Computed values

Formula	Space group	Case	Theory	Remark	Result
Si in place of one Ru atom 4.2 Å below the Ru/Si-terminated CsCl-type RuSi(110) surface	-	-	rev-vdW-DF2	this method missed its lab check on pure metals	substitution energy (Si taken from solid Si, Ru returned to solid Ru) 3.38 eV
complex of one oxygen vacancy and 2 fluorine atoms near the a-Al2O3/a-SiO2 interface	-	within non-crystalline Al2O3, 0.6 Å from interface no. 1	r²SCAN	one site in one model; not checked against measurements	binding energy (positive if bound) relative to 2 separate atoms of interstitial F 4.7 Å into the amorphous SiO2 (Fermi level at mid-gap of amorphous Al2O3) 5.29 eV; binding energy (positive if bound) relative to 2 separate atoms of interstitial F 4.7 Å into the amorphous SiO2 (Fermi level at the CBM of amorphous Al2O3) 0.92 eV
Ta	Im-3m, No. 229	(112) CTB, slid off the ideal structure parallel to the fault plane, biaxially compressed by 2% in that plane	LDA on r2SCAN geometries	not checked against measurements	fault energy 285 mJ/m²
pristine W(110)	-	Mo(CO)6 adsorbed on a full inhibitor layer of pyrrole (bound by pyrrole → C4H4N* + ½ H2; 4.7 per nm²), supercell area 1.48 nm², p_gas = 10 Pa	transition-state theory on r2SCAN+rVV10	not checked against measurements; with estimated vibrations	log10 of the equilibrium fractional coverage by the intact molecule, ignoring reactions (250 °C) -6.8
p-OSG (SiCOH) with 2 CH3 per 3 Si (cell composition Si27C18O45H54)	-	one HCl molecule, saddle point at one cell's diffusion bottleneck, centred 3.03 Å from the closest atom of the pristine glass, with a shortest contact of 2.36 Å (H–H)	r2SCAN+rVV10	the glass is a bond-switching model; the gas only turns or shifts at the saddle; the top is approximate, as no saddle converged	Bader charge of the molecule 0.01 e; bond length in the molecule 1.280 Å; largest displacement of an atom of the glass 0.14 Å; strain energy of the glass 0.01 eV
β-Si3N4(0001) surface with 6.0 NH2/nm² and 6.0 NH/nm²	-	reaction N-SiH3* + NH3 → N-SiH2(NH2)* + H2 (co-reactant's ligand exchange; following N-H* + SiH3(NiPr2) → N-SiH3* + HNiPr2; the grafted Si is bonded to one NH of the surface), in-plane supercell area 1.50 nm²	transition-state theory on HSE06-D3(BJ)//r2SCAN+rVV10	r2SCAN+rVV10 missed its lab check on barriers	log10 of the rate of crossing the barrier in s⁻¹ (from the gas at 1 Torr, per free site, 100 °C) -15.4; log10 of the rate of crossing the barrier in s⁻¹ (from the gas at 1 Torr, per free site, 200 °C) -12.0; log10 of the rate of crossing the barrier in s⁻¹ (from the gas at 1 Torr, per free site, 300 °C) -9.8; log10 of the rate of crossing the barrier in s⁻¹ (from the gas at 1 Torr, per free site, 400 °C) -8.3; log10 of the rate constant of crossing the barrier in s⁻¹ (from the adsorbed state, 100 °C) -9.0; log10 of the rate constant of crossing the barrier in s⁻¹ (from the adsorbed state, 200 °C) -5.1
bare Co(0001) surface	-	reacted W(CO)6 (split into C5O5W (on Co) and CO (on Co)), 1.19 nm⁻² coverage	r2SCAN on r2SCAN+rVV10 geometries	other products may be lower	work function with the adsorbate 5.46 eV
silicon (100)-(2×1) with a single fluorine on each dimer atom	-	etch step (*Si)GeF3 + HF(g) → *SiH + GeF4(g) (HF breaking the last Ge-Si back bond; once the site has reacted with 2 F2; Ge in place of the reacting Si atom), 1.18 nm² slab cell	rev-vdW-DF2//r2SCAN+rVV10	not checked against measurements	adsorption energy before reaction (negative if bound) -0.32 eV; reaction energy (from the separated reactants to the separated products) 0.09 eV; reaction energy (from the separated reactants to the adsorbed products, before desorption) -0.25 eV; desorption energy of the gaseous product 0.34 eV
amorphous In-Ga oxide (In:Ga = 1:1)	-	In atom (neighbours O at 2.14, 2.15, 2.16, 2.18, 2.18 and 2.23 Å; nearest metal Ga at 3.04 Å; 4.71 Å from the defect) at an O vacancy (charge +1; the missing O was bonded to 2 In and 1 Ga; nearest metals Ga at 1.7 Å, In at 1.9 Å, In at 2.7 Å, Ga at 3.1 Å and Ga at 3.3 Å)	HSE06 on r2SCAN geometries	a learned potential made the glass; this form is never the stable one in HSE06	net s spin on the atom (in its PAW sphere) 0.002 electrons; net p spin on the atom (in its PAW sphere) 0.002 electrons; net d spin on the atom (in its PAW sphere) 0.001 electrons
the second transition state in the aqueous cleavage of the Si-O bond of Si(OSiH3)(OH)2-OSiH3 (a cluster model of SiO2) by NH3	-	3 further explicit waters, etchant at 1 mol/L, associative path; at this point: Si-O forms	B3LYP-D4/C-PCM	-	Si-O distance (bond to the leaving group) 1.714 Å; magnitude of the imaginary frequency 70 cm-1; Si-O distance (forming bond) 2.439 Å; angle between the forming bond and the bond to the leaving group 78 degrees
hydroxylated α-Al2O3(0001) surface with 15.3 bridging OH groups per nm²	-	band of the O-H stretch of hydrogen-bonded OH bonded to two Al (one mode per cell) at the reacting site after the step O-H* + SiCl4 → O-SiCl3* + HCl, 1.4 nm² per periodic cell	r2SCAN+rVV10	the product may have lower forms	mean length of the stretching bonds 0.960 Å; Cartesian force constant between the bond's two atoms (along the bond) 48.4 eV/Å²; hydrogen-bond length from H to Cl 2.17 Å
Si–Ge bond cleavage in SiH2(GeH3)-GeH3 (a cluster model of SiGe) by HF2⁻ in aqueous solution	-	associative attack at 1 molar etchant, with 3 more water molecules included explicitly	PBE0-D3(BJ)/SMD//B3LYP-D4	this method missed its lab check; rough, as its top isn't a saddle; ωB97M-V's barriers for Ge and SiGe are far above those from measured etch rates	Gibbs energy barrier at 25 °C (largest rise from the reactants or any minimum reached first) 87.6 kJ/mol; log10 of the Eyring rate per bond in s⁻¹ (25 °C, 1 mol/L of etchant) -2.6
dissociation of adsorbed SiFI3 into SiI3* and F* on Si-terminated TaSi2(10-12)	-	-	RPBE//rev-vdW-DF2	the path may rise further; only an estimate, as no saddle converged; further bonds break past the saddle; the reactant is unbound in this method, so this means little	activation barrier from the adsorbed reactant 0.45 eV
unsupported ultrathin film of rutile-phase GeO2 (P42/mnm) consisting of 4 cation planes parallel to (110)	-	(2×1) surface cell of 36 Å², 1 H2O adsorbed per side	PBEsol on r2SCAN+rVV10 geometries	not checked against measurements; sensitive to the arrangement of H	magnitude of the difference between its faces' vacuum levels 0.00 eV
the gas-phase reaction IrF2 → IrF + F	-	-	CCSD(T)//PBE0-D3(BJ)	not checked against measurements; spin-orbit coupling is treated only roughly; the program warned about an electronic state	bond dissociation enthalpy at 298 K 523.3 kJ/mol
Nb3AsTe3	P63/m, No. 176	-	r²SCAN	-	lattice constant a 10.487 Å; lattice constant c 3.590 Å